compound, symmetry, system, method, result, experiment
triclinic Na5Mn2AlF12, "P-1, #2", (110) surface plane, DFT (r2SCAN), surface energy per unit area 0.48 J/m^2, -
Zn2P2O7, P-1, -, hybrid DFT (HSE06), enthalpy of formation -2.11 eV atom⁻¹, "Zn2P2O7 (C2/c): formation enthalpy = -600 kcal/mol (single crystal, 298.15 K)"
NaMgScSe3, R3m, -, hybrid DFT (HSE06), theoretical minimum vertical gap between the valence and conduction bands 3.12 eV, -
rhombohedral NiFe2PdO6, "R3, #146", (0001) surface plane, r2SCAN+U, surface energy per unit area 1.24 J/m^2, -
monoclinic WAs2, "C2/m, #12", -, r2SCAN+rVV10, shear modulus of elasticity 98 GPa; Young's modulus of elasticity 246 GPa, -
Ba3Bi2, Pnma, "temperature: 300, bands: hse06, carriers: holes, doping: 19", "strained cells' levels (r2SCAN, without spin-orbit coupling)", deformation potential constant for holes 2.5 eV, -
hexagonal Bi2Ta3Nb3S12, "P-62m, #189", -, hybrid DFT (HSE06), theoretical minimum vertical gap between the valence and conduction bands 0.69 eV; crystallographic density D_x 6.57 g cm⁻³; energy relative to competing phases 2 meV/atom, -
monoclinic NH4In8(PH4)I10, "Pm, #6", -, r2SCAN+rVV10, B_0 15 GPa, -
rhombohedral NiCoO3, "R-3, #148", -, r2SCAN+U, shear modulus of elasticity 105 GPa; Young's modulus of elasticity 272 GPa, -
AgHgInS3, C2221, (100) surface, r2SCAN+rVV10, valence band maximum below the vacuum level 5.71 eV, -
triclinic Ga2Al3SI9, "P-1, #2", -, DFT (r2SCAN), theoretical E_gap 2.66 eV, -
cubic La4BiSe3, "Pm-3m, #221", -, r2SCAN+rVV10, width of the transparency window above the lowest plasmon 0.00 eV; spectral width of the hyperbolic region 0.00 eV; C* 6; CIE 1976 lightness (L*) 55; a* -4; colour coordinate b* 4, -